elemental silicon (Si) [Fd3̄m, cubic], struck Si lattice atom, single 15.7 eV recoil event, 4 Si nearest neighbours, 144-atom supercell at 0 K, initial velocity ~3° from [211] and 22° from the vector to one of those neighbours, aimed to miss the Si atom 2.2 Å ahead by 0.9 Å by r2SCAN molecular dynamics (remark: from the last frame, without relaxing) => number of vacant Si sites left 1, number of atoms left out of place (interstitial, shifted or on another element's site) 1, number of atoms that took a like atom's site 1, final distance of the struck atom from its site 0.2 Å